Crystal & Case & Method & Remark & Result \\
\hline
otherwise hydrogen-terminated Si(110) surface & band of the Si-H stretch of SiH3 bonded to Si (the higher in wavenumber of 2 such; one mode per cell) at the reacting site after the step SiH3CH3(g) → SiH3* + CH3* (at two bonded surface atoms (bare Si and bare Si)), 1.3 nm² cell & DFT-PBEsol & the product may have lower forms & mean length of the stretching bonds 1.496 Å \\
α-cristobalite SiO$_{2}$(101) surface with 4.9 single silanol groups per nm² & band of the O-H stretch of hydrogen-bonded OH bonded to Hf (one mode per cell) at the reacting site after the step O-Hf(C5H5)(NMe2)(OH)* + H2O → O-Hf(C5H5)(OH)2* + HNMe2 (earlier: HfCp(NMe2)3 binds at O-H and loses NMe2 as HNMe2, then H2O replaces the grafted group's NMe2 with OH, releasing HNMe2), 1.6 nm² cell & DFT-PBEsol & the product may have lower forms & mean length of the stretching bonds 0.987 Å \\
bare Ir(111) surface & band of the antisymmetric C-H stretch of CH3 bonded to Si (6 modes per cell) at the reacting site after the step SiHMe3 → SiMe3* + H*, 1.0 nm² cell & rev-vdW-DF2 & the product may have lower forms & mean length of the stretching bonds 1.105 Å \\
NH$_{2}$/NH-terminated β-Si$_{3}$N$_{4}$(0001) (6.0 NH$_{2}$ nm⁻², 6.0 NH nm⁻²) & band of the N-H stretch of weakly hydrogen-bonded NH bonded to Hf and Si (one mode per cell) at the reacting site before the step N-Hf(NH2)(NEtMe)2* + NH3 → N-Hf(NH2)2(NEtMe)* + HNEtMe (earlier: Hf(NEtMe)4 binds at N-H and loses NEtMe as HNEtMe, then NH3 replaces the grafted group's NEtMe with NH2, releasing HNEtMe), 1.5 nm² cell & r2SCAN+rVV10 & - & mean length of the stretching bonds 1.014 Å; Cartesian force constant between the bond's two atoms (along the bond) 41.3 eV/Å²; hydrogen-bond length from H to N 2.45 Å \\
bare Mo(110) surface & band of the symmetric Mo-C stretch of CH bonded to two C and two Mo (mixed with the Mo-C stretch of CH bonded to two C and Mo; skeletal bend at CH bonded to two C and two Mo; one mode per cell) at the reacting site after the step RuCp2 → Ru(C5H5)* + C5H5*, 1.1 nm² cell & rev-vdW-DF2 & the product may have lower forms & mean length of the stretching bonds 2.355 Å \\
bare wz-ZnO(10$\bar{1}$0) & band of the Zn-O stretch of O bonded to Hf and three Zn (mixed with the motion of the slab's own bonds; one mode per cell) at the reacting site after the step HfCl4 → HfCl3* + Cl*, 1.3 nm² cell & r2SCAN+rVV10 & the product may have lower forms & mean length of the stretching bonds 2.080 Å; Cartesian force constant between the bond's two atoms (along the bond) 1.5 eV/Å² \\
amorphous InGaZnO$_{4}$ surface with 6.9 OH groups per nm² & band of the Hf-Cl stretch of Cl bonded to Hf (the lower in wavenumber of 2 such; one mode per cell) at the reacting site before the step O-H* + O-HfCl3* → (O)2HfCl2* + HCl (earlier: HfCl4 binds at O-H and loses Cl as HCl), 1.2 nm² cell & rev-vdW-DF2 & one small patch, and a learned potential made the glass & mean length of the stretching bonds 2.420 Å \\
HfO$_{2}$(001) (monoclinic, hydroxylated, 7.6 bridging OH/nm²) & band of the O-H stretch of hydrogen-bonded OH bonded to two Hf (3 modes per cell) at the reacting site before the step O-H* + MoO2Cl2 → O-MoO2Cl* + HCl, 1.1 nm² cell & rev-vdW-DF2 & - & mean length of the stretching bonds 0.995 Å \\
otherwise H-covered 3C-SiC(001)-2×1 & band of the Si-H stretch of SiH bonded to two C and Si (one mode per cell) beside the reacting site before the step C2H2(g) → C2H2* (at the two atoms of one dimer (bare Si and bare Si)), 1.5 nm² cell & DFT-PBEsol & - & mean length of the stretching bonds 1.498 Å \\